DFT results

## orthorhombic NiCu35Ge4 (space group Pmm2, orthorhombic)
DFT-PBEsol results
V/N: 12 Å^3/atom

## Hf2Ti2RuIr3 (space group Amm2)
OFR2 results
ΔHf: -0.9 eV/atom

## orthorhombic Sr3PdO4 (space group Pmm2, orthorhombic)
DFT-r2SCAN results
V/N: 16 Å^3/atom

## triclinic Zn12As7Te2 (space group P1, triclinic)
DFT-r2SCAN results
shear modulus of elasticity: 25 GPa
Young's modulus (Y): 66 GPa

## orthorhombic CaLaNi4Si4 (space group Cmmm, orthorhombic), (131) surface plane, slab: large
DFT-r2SCAN results
r²SCAN ΔE_ads(H): -0.50 eV
r²SCAN ΔE_ads(N): -1.09 eV
r2SCAN adsorption energy of H relative to that of N: 0.58 eV

## Ba12Lu23AuO48 (space group P1)
DFT-r2SCAN results
ρ_calc: 8.75 g cm⁻³
energy relative to competing phases: 63 meV per atom
atomization energy per atom: 6.56 eV/atom

## orthorhombic Cd4(NO3)F7 (space group Pcca, orthorhombic)
HSE06+D3 results
calculated electronic band gap: 3.5 eV

## tetragonal Li3CuO2 (space group P42/mcm, tetragonal)
DFT-r2SCAN results
shear modulus of elasticity: 52 GPa
Young's modulus (Y): 130 GPa

## rhombohedral TlAl3(BO3)4 (space group R32, rhombohedral)
DFT-HSE06 results
calculated smallest direct gap: 3.46 eV

## Fe2Mo3O12 (space group Ia-3d), (100) surface
the study of adsorption in HSE06 (starting from r²SCAN's structures) results
E_ads of OH (HSE06): 2.15 eV

## trigonal Zn2SI2 (space group P3m1, trigonal)
r²SCAN+rVV10 results
V/N: 28 Å^3/atom

## orthorhombic Mg17Sb4Te11 (space group Imm2, orthorhombic)
the study of doping limits (r²SCAN+rVV10, against HSE06's band edges) results
lowest Fermi level attainable by p-type doping, referenced to the VBM: 0.78 eV
n-type pinning energy below the CBM: 1.00 eV
lower of the two doping limits, each measured into the gap from its band edge: 0.78 eV